First-principles data

With DFT-r2SCAN, we obtain for In5AlP4Sb2 [No. 8] (remark: doubtful: the gap is so narrow that the bands may be crossed or inverted) a calculated smallest direct gap of 0.145 eV.
With HSE06+D3(BJ), we obtain for TiGeSeTe3 [No. 36] (at the lattice parameters of ZrGeSeTe3) a calculated smallest direct gap of 1.008 eV.
Calculations on In2Ga5P7 [No. 160] with DFT-HSE06 yield a calculated smallest direct gap of 1.772 eV.
Experimentally, Mg2GeO4 (spinel, Fd-3m) has an optical gap of 5.1 eV (film, spectroscopic ellipsometry). With DD-r²SCANH, we obtain for Mg2GeO4 [No. 122] ((001)-plane biaxial strain: +3%) a calculated smallest direct gap of 6.870 eV.